Simulation summary

hybrid DFT (HSE06) gives the Sn_Sb defect in AlGaSb2 (space group P-4m2) (ordered phase of the alloy) a Sn–Al nearest-neighbour bond length for charge 0 of 2.62 Å and a Δr(Sn) from the lattice site, q = 0 of 0.06 Å.